Calculations on yttrium hafnate (Y2Hf2O7) (Cc, monoclinic) (species: Ti) with r2SCAN yield an energy given off on taking up solid Ti of 0.18 eV per Ti atom and a mass that the first step takes up as Ti of 14.8 %.